crystal; space group; system; method; remark; result
HgCdSSe; R3m; (11-20) surface, 8.6 Å thin film; PET-OMat-S (machine-learned potential); -; γ_surf 0.20 J m-2
SnO; Pmn21; sheet, 2 layers; SCAN; doubtful; hole effective mass m_h* harmonically averaged over directions 3.284 m0